Calculated properties

## Rb2FeBr5 (I4mm)
TM results
remark: not the ground state; doubtful
m$_{h}$* (harmonic average over directions): 2.756 m_e

## monoclinic C$_{6}$H$_{6}$Se$_{4}$ (P2$_{1}$)
r²SCAN+D3(BJ) results
remark: doubtful
m$_{h}$* (harmonic average over directions): 1.777 m_e

## monoclinic C$_{2}$H$_{8}$N$_{2}$ (P2$_{1}$/c), at 2 GPa
r²SCAN+D3(BJ) results
remark: doubtful
m$_{h}$* (harmonic average over directions): 1.089 m_e

## rhombohedral Pb$_{3}$CdS$_{2}$Se$_{2}$ (R3m), -2.25% biaxial strain in the (11-20) plane
r²SCAN+rVV10 results
m$_{h}$* (harmonic average over directions): 0.315 m_e

## tetragonal Cu$_{2}$Bi$_{2}$ZrO$_{4}$Se$_{2}$ (I4/mmm)
rev-vdW-DF2 results
m$_{h}$* (harmonic average over directions): 0.670 m_e

## triclinic C$_{4}$H$_{9}$NO$_{2}$Se (P$\bar{1}$), +1% uniaxial strain along [010]
r²SCAN+D3(BJ) results
remark: doubtful
m$_{h}$* (harmonic average over directions): 2.656 m_e

## monoclinic C$_{10}$H$_{18}$ (P2$_{1}$/c), at 2 GPa
TM results
m$_{h}$* (harmonic average over directions): 2.116 m_e

## tetragonal MgSn$_{3}$O$_{4}$ (P4mm)
rev-vdW-DF2 results
m$_{h}$* (harmonic average over directions): 1.514 m_e